At the LDA level, VZr2Se3S3 (P1) (remark: doubtful: it includes the strain energy of another functional's geometry) shows a formation energy from the elements of -1.21 eV/atom.
Experiment gives Ni3B (orthorhombic, Pnma) a formation enthalpy of -88.9 kJ/mol (298 K). According to r²SCAN, Ni3B (R-3c) has a formation energy from the elements of -0.06 eV/atom.